Computed values

Within r2SCAN, BiMnO₃ [Pnma] is found to have a magnetic moment of 0.80 μ_B/atom. When BiMnO3 (phase not stated) is measured, the saturation moment per atom is 0.72 μB (bulk, low temperature, per perovskite unit cell).

Y2MgSn2 [P4/mbm] was studied in r2SCAN, where its magnetic moment equals 0.00 μ_B/atom.

NiHfBr₆ [R3] was studied in r2SCAN+U (remark: the magnetic order is undecided), where its magnetic moment equals 0.25 μ_B/atom.

La₉Co₂Pb₃ [P3̄m1] was studied in r2SCAN, where its magnetic moment equals 0.00 μ_B/atom.

Within r2SCAN+D4, Sb₄TeSe₂ [R3̄m] is found to have a magnetic moment of 0.00 μ_B/atom.

NiIrB [Fdd2] was studied in r2SCAN (remark: the magnetic order is undecided), where its magnetic moment equals 0.12 μ_B/atom.

Within r2SCAN+rVV10, CaMg2Bi2 [P-3m1] is found to have a magnetic moment of 0.00 μ_B/atom.

Pb₂Ti₃O₈ [Cmc2₁] was studied in r2SCAN, where its magnetic moment equals 0.00 μ_B/atom.

Within r2SCAN+rVV10, Sc₃GeS₂ [Immm] is found to have a magnetic moment of 0.00 μ_B/atom.

Within r2SCAN, Sc₄Mg₃Co [P4/mmm] (remark: the magnetic order is undecided) is found to have a magnetic moment of 0.12 μ_B/atom.

LiCa₃Ga₃ [C2/m] was studied in r2SCAN, where its magnetic moment equals 0.00 μ_B/atom.

Within PBEsol, HfTaPt₆ [P6₃/mmc] is found to have a magnetic moment of 0.00 μ_B/atom.